DFT results

At the LDA level, TiPtNiZn [I-4m2, no. 119] shows a heat of formation of -0.66 eV/atom.
According to HSE06, ordered BeSn0.5Si0.5As2 [I-4, no. 82] (+0.8% (110) biaxial strain) has a calculated band gap of 1.26 eV.
According to HSE06, Au3CuAg2 [C2/m, no. 12] has a softest optical mode frequency at q = 0 (negative if unstable) of 64.79 1/cm.
According to HLE17, Mg2AlNbO6 [Fm-3m, no. 225] (remark: doubtful) has a reciprocal of the direction-averaged inverse hole effective mass of 1.586 m_e.
According to DD-r²SCANH, ordered KLaS0.5Se1.5 [P3m1, no. 156] has a calculated Eg (direct) of 4.172 eV.
At the r2SCAN level, AlCo2Ga [Fm-3m] shows a density of 7.840 g/cm^3, a mean nearest-neighbour (NN) spacing of 2.453 angstrom, an a-axis lattice constant of 5.665 angstrom and an average distance from the Al site to its 8 nearest neighbors of 2.453 angstrom.
At the HISS level, NaTbO2 [I4_1/amd, no. 141] (-1% (001) biaxial strain) shows a magnetic moment per atom of 1.50 Bohr magnetons per atom.
At the PBEsol level, NiBi2 [C2/m, no. 12] (1 GPa) shows a softest optical mode frequency at q = 0 (negative if unstable) of 59.29 1/cm.
According to PBEsol, MoPt4 [I4/m] has a softest optical mode frequency at q = 0 (negative if unstable) of 118.8 1/cm.
According to PBEsol, V5RhSi2 [P-4m2, no. 115] (keeping the V5RhGa2 lattice) has a bulk resistivity at room temperature of 46.7 uOhm cm.
At the PBEsol level, ordered Hf0.5Ti0.5Te2 [Imm2, no. 44] shows a polycrystalline shear wave velocity of 1.912 km/s and a Debye temperature from elastic constants of 207.5 K.
At the PBEsol level, CoNi2Ga [P4/mmm, no. 123] (-1% uniaxial deformation along [001]) shows an atomic volume of 11.0 Å³ per atom.